## amorphous AsS (atomic ratio As:S = 19:81)
a learned potential results
volumetric mass density: 2.438 g/cc
number density: 36.51 atoms/nm³
⟨CN⟩: 2.188

## amorphous Hf₃₄.₈Zr₁.₈O₄₃.₇N₁₉.₇
r2SCAN+rVV10 results
remark: a learned potential made the glass
volumetric mass density: 9.593 g/cc
E-modulus: 154 GPa
average coordination number of the cations: 6.07
average nearest-neighbor bond length: 2.133 Å
formation energy per atom: -3.05 eV per atom

## amorphous Si₂₁.₄Ca₇.₁Zr₇.₁O₆₄.₃
r2SCAN+rVV10 results
remark: a learned potential made the glass
volumetric mass density: 3.105 g/cc
E-modulus: 76.6 GPa
average coordination number of the cations: 4.82
average nearest-neighbor bond length: 1.942 Å
formation energy per atom: -3.19 eV per atom

## amorphous Si₁₇.₄Al₈.₇Ti₈.₇O₆₅.₂
r2SCAN+rVV10 results
remark: a learned potential made the glass
volumetric mass density: 2.655 g/cc
E-modulus: 74.7 GPa
average coordination number of the cations: 4.26
average nearest-neighbor bond length: 1.723 Å
formation energy per atom: -3.07 eV per atom